* Ca₂SnS₃ (P3̄m1): optB88-vdW directionally averaged hole effective mass (harmonic mean) 0.401 m0
* CuIn₃Sb₂S₂ (P4̄m2): HSE12s softest optical mode frequency at q = 0 (negative if unstable) 36.86 cm^-1
* LaCu₂Zn₃ (P6/mmm): r2SCAN meta-GGA enthalpy of formation -0.3 eV atom⁻¹
* KHS (I4/m): GGA-PBEsol volume per atom 20 Å^3/atom